Computed values

The (021) surface plane of YGe3 (Cmcm) was studied in DFT-LDA, where its surface formation energy equals 1.09 J m-2.
Ba3GeO (P42/nmc) was studied in r²SCAN+rVV10, where its formation energy from the elements equals -1.56 eV/atom.
The (111) surface of HfTiO4 (C2) was studied in r²SCAN, where its surface formation energy equals 0.96 J m-2.
Within r²SCAN+rVV10, Ge17Se2 (P-4m2) is found to have a calculated electronic band gap of 0.00 eV.
Within r²SCAN+rVV10, a neutral S vacancy in PdMo13S26 (R3) is found to have a vacancy-induced change in total magnetic moment of 0.00 Bohr magnetons.
Within GGA-PBEsol, Mg3RuIr6ZnP6 (R-3m) is found to have a formation energy from the elements of -0.60 eV/atom.
The (111) surface of Sc5Rh2 (C2/c) was studied in r²SCAN, where its work function equals 2.92 eV.
Within r²SCAN, Sc4Zr11GeS30 (C2/m) is found to have a ρ of 3.44 g/cm³, an E_hull (compound itself excluded from the hull) of 53 meV per atom and a crystal binding energy relative to isolated atoms of 5.46 eV/atom.
Within r²SCAN+rVV10, a neutral aluminum vacancy defect in GaAlTe2 (Cm) (Al-rich) is found to have a ΔE_f of 2.00 eV.
Within r²SCAN, NiPd2Pt2 (P4/mmm) is found to have a volume of 14.3 Å³/atom.
SrPbS2 (R-3m) was studied in r²SCAN+rVV10, where its ρ equals 5.54 g/cm³, its E_hull (compound itself excluded from the hull) equals 25 meV per atom and its crystal binding energy relative to isolated atoms equals 4.37 eV/atom.
Within r²SCAN+rVV10, CsRb2VSe3S (Cmc21) is found to have a formation energy from the elements of -1.27 eV/atom.
KDySe2 (R-3m) was studied in r²SCAN+rVV10, where its ρ equals 5.26 g/cm³ and its E_hull (compound itself excluded from the hull) equals -199 meV per atom.
Within band alignment in G0W0 (on r²SCAN's bands), the (001) surface plane of Ra2PO2N2H (P212121) is found to have an ionisation energy of the most stable surface (G₀W₀) of 3.57 eV and a G0W0 electron affinity of -1.27 eV.
W7Te2S12 (Cm) was studied in vdW-DF3-opt2, where its ρ equals 7.95 g/cm³ and its E_hull (compound itself excluded from the hull) equals 23 meV per atom.
Within BEEF-vdW, on RPBE's structures, the (111) surface plane of YPd6O8 (Fm-3m) (slab: large) is found to have an OH adsorption energy (BEEF-vdW) of 0.48 eV, an OOH adsorption energy (BEEF-vdW) of 3.24 eV and a BEEF-vdW adsorption energy of OH relative to that of OOH of -2.76 eV.
Y3IrSn2 (Pnma) was studied in r²SCAN, where its ρ equals 7.36 g/cm³, its E_hull (compound itself excluded from the hull) equals 3 meV per atom, its crystal binding energy relative to isolated atoms equals 5.22 eV/atom and its density of states at the Fermi energy equals 0.42 per eV per atom.
Within HSE, anatase hafnium(IV) oxide is found to have a formation energy from the elements of -3.63 eV/atom. Experimentally, HfO2 (phase not stated) has a formation enthalpy of -1140 kJ/mol (298 K).
Within r²SCAN, MgHfO3 (magnesium hafnate) (R-3) is found to have a ρ of 7.27 g/cm³, an E_hull (compound itself excluded from the hull) of 56 meV per atom and a crystal binding energy relative to isolated atoms of 6.73 eV/atom.
Within r²SCAN, MgB16N16 (R3m) is found to have a ρ of 3.48 g/cm³, an E_hull (compound itself excluded from the hull) of 140 meV per atom and a crystal binding energy relative to isolated atoms of 6.57 eV/atom.
AgPo (P63/mmc) was studied in r²SCAN, where its shear elastic modulus equals 12 GPa and its E equals 33 GPa.
LaCo12B6 (R-3m) was studied in r²SCAN, where its maximum on-site magnetic moment equals 1.34 Bohr magnetons, its saturation magnetic polarisation J_s equals 0.59 T, its absolute DOS spin polarization at E_F equals 26 % and its lowest energy among non-FM spin configurations, referenced to FM equals 11 meV per magnetic atom. Measurements on it find an ordered moment of 0.84 μB (for Co, 2 K, 18h site, conical structure, neutron diffraction) and a saturation moment per atom of 0.285 μB (5 K, at 5 T).
Within an optimally tuned hybrid with spin-orbit coupling, HgF2·H2O (P21/c) is found to have a calculated electronic band gap of 4.53 eV.
CsLaTi2O6 (Pm-3m) was studied in r²SCAN+rVV10, where its formation energy from the elements equals -3.26 eV/atom.